compound & space group & case & theory & remark & result \\
\hline
gas-phase dissociative ionization e⁻ + HfCl4(NHMe2) → HfCl4⁺ + HNMe2 + 2 e⁻ & - & - & ωB97M-V//ωB97X-D3(BJ) & not checked against measurements & thermodynamic threshold energy at 0 K 12.57 eV \\
diamond cubic Si & - & Ru at a substitutional site, neutral, 1e20 defects/cm³ & r2SCAN + T-matrix and Boltzmann transport & this method missed its lab check & mode-averaged phonon scattering rate at 1 THz due solely to defect-induced mass disorder 0.20 ns⁻¹; mode-averaged phonon scattering rate at 1.5 THz due solely to defect-induced mass disorder 1.3 ns⁻¹; mode-averaged phonon scattering rate at 2 THz due solely to defect-induced mass disorder 6.6 ns⁻¹; mode-averaged phonon scattering rate at 3 THz due solely to defect-induced mass disorder 190 ns⁻¹; mode-averaged phonon scattering rate at 4 THz due solely to defect-induced mass disorder 94 ns⁻¹; mode-averaged phonon scattering rate at 6 THz due solely to defect-induced mass disorder 55 ns⁻¹ \\
*CH$_{3}$NHCCH$_{2}$ → *CH$_{2}$CNHCH$_{2}$ + *H over Rh(111) & - & - & harmonic transition-state theory on optB88-vdW//rev-vdW-DF2 & the same calculation in rev-vdW-DF2 missed its lab check on barriers & decadic logarithm of the forward rate coefficient in s⁻¹ at 200 °C 6.8; decadic logarithm of the forward rate coefficient in s⁻¹ at 300 °C 8.0; decadic logarithm of the forward rate coefficient in s⁻¹ at 400 °C 8.8; base-10 logarithm of the per-site reverse rate constant in s⁻¹ at 300 °C and unit coverages 6.8 \\
CoSi & P213 & randomly placed Co atoms on Si sites, 6.2 per 100 lattice sites, or 12% of the Si sites, begun with parallel moments & LDA on PBEsol geometries & - & electronic density of states at the Fermi energy, N(E$_{F}$) 0.77 states/(eV atom) \\
low-density amorphous InGaZnO$_{4}$ (4.75 g/cm³) & - & H atom (of a hydroxyl; nearest O at 0.980 and 2.08 Å; its O has In at 2.22 Å (which has 5 O), In at 2.27 Å (5 O), In at 2.33 Å (5 O)) at an O vacancy holding two H (charge +2; as one H on metal and a hydroxyl; the missing O was bonded to 2 In, 1 Ga and 1 Zn; nearest metals Ga at 1.9 Å, In at 2.2 Å, In at 2.6 Å, Zn at 2.6 Å and Zn at 3.5 Å) & LAK on r2SCAN geometries & such values missed their lab check, which had only other elements; a learned potential made the glass & ²H quadrupole coupling C_Q (eQV_zz/h) 0.256 MHz; asymmetry η$_{Q}$ of the quadrupole coupling tensor 0.07 \\
gaseous CH2(SiMe3)2 & - & name: bis(trimethylsilyl)methane & ωB97X-D3(BJ) & - & zero-point energy 6.835 eV \\
gas-phase reaction Si(OCH3)3(CH2CH2CH3) + cyclo[CH2SiH2CH2SiH2] → Si(OCH3)2(CH2CH2CH3)(CH2SiH2CH2SiH2OCH3) & - & second reactant: a molecular model of a carbosilane ring of two Si; surface modeled: a low-k organosilicate & transition-state theory with Eckart tunneling on r2SCAN-D4//ωB97X-D3(BJ) & not checked against measurements & log₁₀ of the rate coefficient in cm³ molecule⁻¹ s⁻¹ at 100 °C in the high-pressure limit -38.1; log₁₀ of the rate coefficient in cm³ molecule⁻¹ s⁻¹ at 200 °C in the high-pressure limit -33.6; log₁₀ of the rate coefficient in cm³ molecule⁻¹ s⁻¹ at 300 °C in the high-pressure limit -30.6; log₁₀ of the rate coefficient in cm³ molecule⁻¹ s⁻¹ at 400 °C in the high-pressure limit -28.5 \\
gas-phase dissociative ionization e⁻ + MoCp2Br → MoCp2 + Br⁺ + 2 e⁻ & - & - & PBE0-D3(BJ)//ωB97X-D3(BJ) & not checked against measurements & thermodynamic threshold energy at 0 K 14.69 eV \\
gaseous SnH2(OH)2⁺ & - & doublet, cation of: dihydridodihydroxotin & ωB97X-D3(BJ) & - & Sn Hirshfeld charge 0.86 e; Hirshfeld charge of each terminal hydrogen attached directly to the central tin 0.01 e; charge on each hydroxyl ligand (Hirshfeld) 0.05 e; unpaired spin population on tin from Hirshfeld analysis -0.01; Hirshfeld spin population ρ$_{spin}$ of each single-atom H substituent on the central Sn 0; sum of the O and H Hirshfeld spin populations in each hydroxo ligand 0.51 \\
Ag & Fm-3m & Ti on Ag's site & DFT-PBEsol & this method missed its lab check & diagonal component of the isotropic elastic dipole tensor, P$_{11}$ = P$_{22}$ = P$_{33}$ (positive for lattice expansion) -0.1 eV \\
freestanding (111)-oriented cubic fluorite CeO$_{2}$ (Fm-3m) film 5 cation layers thick & - & with 5 H2O taken up on each face per 51 Å² cell & PBEsol on r2SCAN+rVV10 geometries & the same calculation in r2SCAN+rVV10 missed its lab check & specific surface energy (mean of both faces, relative to the crystal and free H2O at 0 K) -0.37 J/m²; average adsorption energy E$_{ads}$ per H$_{2}$O molecule, referenced to the clean slab (negative if favourable) -0.761 eV \\
Sb replacing Si at the (110) twin boundary in NiSi with the MnP structure & - & substituting for Si 1.0 Å from the boundary plane, one solute atom per 0.68 nm² & DFT (r2SCAN) & not checked against measurements & solute binding energy relative to a substitutional site in bulk NiSi, negative if bound 0.36 eV \\